DFT results

According to r2SCAN, HfTiO [P2/m] (1 + 1 superlattice) has an average DOS within approximately ±0.4 eV of the Fermi level of 0.319 states/eV per atom.

At the PBEsol+SOC level, MgLaCu2 [P6_3/mmc, #194] shows an average DOS within approximately ±0.4 eV of the Fermi level of 0.687 states/eV per atom.

At the MS2 level, C11b MoGe2 shows an average DOS within approximately ±0.4 eV of the Fermi level of 0.212 states/eV per atom.

At the r2SCAN level, ordered Mo0.5W0.5Fe3 [Amm2, #38] ((1,1) superlattice) (remark: doubtful) shows an average DOS within approximately ±0.4 eV of the Fermi level of 0.704 states/eV per atom, an electron spin polarization in an energy window around EF of 26.83 % and a largest on-site spin moment of 2.753 μB.